{"formula": "monoclinic RbPO3", "sg": "P2_1/c, no. 14", "case": "(10-2) facet", "xc": "DFT-r2SCAN", "E_vac − E_VBM [eV]": 5.84}
{"formula": "antifluorite Na2O", "case": "(111) facet", "xc": "DFT-r2SCAN", "E_vac − E_VBM [eV]": 3.16}